The neutral oxygen interstitial in monoclinic Ge2Si (Pm, no. 6) (Si-rich case, periodic cell with 24 atoms) was studied in GGA-PBEsol (remark: doubtful: it includes the strain energy of another functional's geometry), where its defect formation enthalpy ΔH_f equals -3.07 eV.

A neutral silicon monovacancy in beta-silicon nitride (Si-rich case, periodic cell with 28 atoms) was studied in PET-OMat-S (machine-learned potential), where its defect formation enthalpy ΔH_f equals 11.23 eV.

Neutral germanium on the silicon site in orthorhombic GeSiO4 (Cmmm, no. 65) (24-atom supercell at -1.5% (001) epitaxial strain ({001} in tetragonal indexing), pure-element chemical potentials) was studied in RPBE (remark: doubtful: it includes the strain energy of another functional's geometry), where its defect formation enthalpy ΔH_f equals 3.66 eV.

Within optB88-vdW, a neutral niobium monovacancy (site 2 of 3) in trigonal TiNb3Al2C2 (P3m1, no. 156) (32-atom cell, μ_i = μ_i(pure element)) (remark: doubtful: it includes the strain energy of another functional's geometry) is found to have a defect formation enthalpy ΔH_f of 4.18 eV.

A neutral nitrogen monovacancy (next to 3 Si) in rhombohedral Hf3Si3N8 (R3, no. 146) (28-atom cell, μ_i = μ_i(pure element)) was studied in SevenNet-l3i5+D3(BJ) (machine-learned potential), where its defect formation enthalpy ΔH_f equals 4.38 eV.

Neutral germanium on the tin site (site 3 of 4) in trigonal Ge2Sn (P3m1, no. 156) (Sn-rich case, periodic cell with 36 atoms) was studied in MACE-MPA-0 (machine-learned potential), where its defect formation enthalpy ΔH_f equals -0.26 eV.

A neutral bismuth monovacancy (site 2 of 2) in rhombohedral ScBi2AlO6 (R3, no. 146) (30-atom cell, μ_i = μ_i(pure element)) was studied in MACE-MPA-0 (machine-learned potential), where its defect formation enthalpy ΔH_f equals 4.73 eV.

Within PET-OMat-S (machine-learned potential), a neutral Sb-on-Ga antisite (next to 4 As) in Ga2AsSb (R3m) (32-atom cell, from the pure elements) is found to have a defect formation enthalpy ΔH_f of 1.62 eV.

A neutral Al vacancy in MgAl2 (I4/mmm) (27-atom cell, Mg-rich) was studied in revTPSS (remark: doubtful: it includes the strain energy of another functional's geometry), where its defect formation enthalpy ΔH_f equals 0.94 eV.

Within MACE-MPA-0 (machine-learned potential), neutral beryllium on the germanium site in rhombohedral BeGePAs (R3m, no. 160) (28-atom cell, μ_i = μ_i(pure element)) is found to have a defect formation enthalpy ΔH_f of -0.03 eV.

Within DFT-LDA, a neutral O vacancy (next to 2 Nb and 1 Ti) in Ti2NbVO8 (P1) (36-atom cell, from the pure elements) is found to have a defect formation enthalpy ΔH_f of 5.73 eV.

Within GGA-PBEsol, a neutral zirconium monovacancy (site 1 of 3) in orthorhombic Hf4Zr3Sn (Pmm2, no. 25) (32-atom cell, μ_i = μ_i(pure element)) is found to have a defect formation enthalpy ΔH_f of 2.48 eV.